Compound, Symmetry, Case, Functional, Result
NiAs2S4, P2_1/c, -, r²SCAN+rVV10, largest atomic magnetic moment 0.45 μB; saturation magnetization 0.00 T; abs(P(EF)) 0.00 %; E(lowest non-FM order) − E(FM) -7.7 meV per magnetic atom
Cu4Ti3Ca3, Cmmm, -, DFT (r2SCAN), atomic volume 21.0 Å^3/atom
GaCoGe2, R-3m, -, DFT (r2SCAN), atomic volume 16.6 Å^3/atom
Y2O2CN2(011) surface, Immm, -, DFT (r2SCAN), γ_surf 0.64 J m⁻²
Y2BeO4, Fddd, -, DFT (r2SCAN), ΔEf -3.47 eV atom⁻¹
CoAl2, Fm-3m, -, DFT (r2SCAN), K0 127 GPa
ZrTa5C2, C2, -, DFT (r2SCAN), magnetization M 0.00 μB per atom
VFeO3, C2/m, -, DFT (r2SCAN), "energy gain ΔE of the lowest spin order identified, collinear or noncollinear, vs. the candidate's own order 0.0 meV per magnetic atom; noncollinear stabilization energy with the crystal structure held fixed 0.0 meV per magnetic atom; E(lowest collinear) − E(noncollinear) 0.0 meV per magnetic atom; noncoplanar stabilization energy relative to the most stable coplanar or collinear spin configuration 0.0 meV per magnetic atom; stabilisation of the most favourable collinear or non-collinear magnetic structure with respect to FM 52 meV per magnetic atom; net magnetization μ₀M with unconstrained spin directions 0.69 T"
Ge6As2Te9, R3m, -, vdW-DF-cx, ΔEf 0.09 eV atom⁻¹
Fe3O4, P2_1/m, -, r²SCAN+U, net magnetization μ₀M with unconstrained spin directions 0.18 T; resultant moment per magnetic site with spin orientations relaxed 0.39 μB
TiPbO3, R-3, -, hybrid DFT (HSE06), calculated bandgap 2.98 eV
CoPd2Si, Pnma, "double counting: fixed, bands: r2scan, kelvin: 600", r²SCAN+DMFT at 600 K with a fixed double counting, "DMFT magnetic-ion character of the band-edge states (lesser of the two edge values, 0 if there is no gap or a broad band defines it) 0.00 %"